Simulation summary

According to PET-MAD-S 1.6 (machine-learned potential), orthorhombic Au8Cu7Mo [#69] (closely spaced impurity pair) has an interaction energy of the pair (negative for attraction) of -1.431 eV. At the mBEEF level, triclinic Y6Sc6ON11 [#1] (large pair separation) (remark: doubtful: it includes the strain energy of another functional's geometry) shows an interaction energy of the pair (negative for attraction) of 0.092 eV. According to HISS, orthorhombic Ba2Ga4PSe7 [#21] (closely spaced impurity pair) (remark: doubtful: it includes the strain energy of another functional's geometry) has an interaction energy of the pair (negative for attraction) of 0.017 eV. According to HSEsol, hexagonal Ti17Sn [#191] (closely spaced impurity pair) (remark: doubtful: it includes the strain energy of another functional's geometry) has an interaction energy of the pair (negative for attraction) of 0.731 eV. According to PBEsol+D3(BJ), triclinic ordered Cu2ZnSiTe0.5Se3.5 [#1] (closely spaced impurity pair) (remark: doubtful: it includes the strain energy of another functional's geometry) has an interaction energy of the pair (negative for attraction) of 0.124 eV. At the PET-OMat-S (machine-learned potential) level, monoclinic K4Y2Sb2Se7I [#8] (closely spaced impurity pair) shows an interaction energy of the pair (negative for attraction) of 0.910 eV. According to PET-OMat-S (machine-learned potential), triclinic CdPd8Te6 [#1] (large pair separation) has an interaction energy of the pair (negative for attraction) of -0.002 eV. At the PET-OMAD-S (machine-learned potential) level, orthorhombic Ta2AlRh5 [#42] (closely spaced impurity pair) shows an interaction energy of the pair (negative for attraction) of 0.604 eV.